Calculated properties

bismuth ruthenium oxide BiRuO3 (R3c) by AM05 (remark: doubtful) -> density of states within about 0.4 eV of the Fermi level 0.628 states/eV per atom
Sc2PBr3 (P4/mmm) by PBE+rVV10L -> density of states within about 0.4 eV of the Fermi level 0.337 states/eV per atom
Cu2Zn intermetallic (I4/mmm) by PBE+D3 -> density of states within about 0.4 eV of the Fermi level 0.280 states/eV per atom
Ge3Si5C5Sn3 (Pm), B atom occupying a C lattice site (B_C) (site 5 of 5), 20% B-doped by r²SCAN -> density of states within about 0.4 eV of the Fermi level 0.095 states/eV per atom
NbMoS4 (Cm), Ta substituting for Nb, 25% Ta by LDA (remark: doubtful) -> density of states within about 0.4 eV of the Fermi level 0.433 states/eV per atom
TaCo2 (Fd-3m) by PBE -> density of states within about 0.4 eV of the Fermi level 1.385 states/eV per atom, spin polarisation near the Fermi level -12.57 %, largest spin moment on one atom 0.339 μB
rock salt HfC by PBE+SOC -> density of states within about 0.4 eV of the Fermi level 0.134 states/eV per atom
niobium tungsten sulfide NbWS4, 2D form by LDA -> density of states within about 0.4 eV of the Fermi level 0.437 states/eV per atom
CrHf2CN2 (P3m1) by BLYP -> density of states within about 0.4 eV of the Fermi level 0.219 states/eV per atom, spin polarisation near the Fermi level -24.49 %, largest spin moment on one atom 2.085 μB
aluminum niobium nitride AlNbN2 (R-3m), neutral missing Nb atom (v_Nb), supercell size: 28 atoms by PW91 -> density of states within about 0.4 eV of the Fermi level 0.250 states/eV per atom
AgCoAl (I4mm), neutral Ag vacancy, 27-atom cell by r²SCAN -> density of states within about 0.4 eV of the Fermi level 0.564 states/eV per atom
vanadium selenide VSe (P63/mmc), (11-20)-oriented surface, 3.6 Å slab by r2SCAN+rVV10 (remark: not the ground state) -> density of states within about 0.4 eV of the Fermi level 0.479 states/eV per atom, spin polarisation near the Fermi level 48.15 %, largest spin moment on one atom 2.646 μB
niobium carbide Nb2C (P-3m1) by PBEsol -> density of states within about 0.4 eV of the Fermi level 0.514 states/eV per atom
tungsten molybdenum carbide WMo3C4 (Pmm2), neutral missing Mo atom (v_Mo) (site 1 of 2), supercell size: 32 atoms by PW91 -> density of states within about 0.4 eV of the Fermi level 0.322 states/eV per atom
WMo3Ge4Si4 (P4mm), neutral W-on-Mo antisite defect (W_Mo) (next to 5 Ge and 5 Si), supercell size: 24 atoms by PBE -> density of states within about 0.4 eV of the Fermi level 0.203 states/eV per atom
RhPt (R-3m), neutral Rh-on-Pt antisite, 32-atom cell by r²SCAN -> density of states within about 0.4 eV of the Fermi level 1.512 states/eV per atom
Ti2NbCN2 (P3m1), neutral C vacancy, 24-atom cell by PBE -> density of states within about 0.4 eV of the Fermi level 0.437 states/eV per atom
γ-MoC, Mn atom occupying a Mo lattice site (Mn_Mo), 25% Mn-doped by WC -> density of states within about 0.4 eV of the Fermi level 0.309 states/eV per atom
quaternary Heusler VFeCoAl (F-43m), neutral Co vacancy, 32-atom cell by PBEsol -> density of states within about 0.4 eV of the Fermi level 0.803 states/eV per atom, spin polarisation near the Fermi level 29.86 %, net spin moment of the cell 4.605 μB, largest spin moment on one atom 0.577 μB
InGa2SbBi2 (P3m1), Pb atom occupying a Ga lattice site (Pb_Ga) (next to 4 Bi), 1 out of 8 by LDA -> density of states within about 0.4 eV of the Fermi level 0.149 states/eV per atom
HfOTe (P3m1), N atom occupying an O lattice site (N_O), 11.1% N-doped by r²SCAN -> density of states within about 0.4 eV of the Fermi level 0.113 states/eV per atom
tantalum tungsten carbide TaWC2 (Pmm2) by rev-vdW-DF2 -> density of states within about 0.4 eV of the Fermi level 0.582 states/eV per atom
MoSi3C4 (P3m1) by r2SCAN+SOC (remark: doubtful: the average over energy may be far from the value at the Fermi level itself, and can even change the other way) -> density of states within about 0.4 eV of the Fermi level 0.279 states/eV per atom
LiPtAl2 intermetallic (Fm-3m), neutral Al-on-Li antisite defect (Al_Li), supercell size: 32 atoms by r²SCAN -> density of states within about 0.4 eV of the Fermi level 0.190 states/eV per atom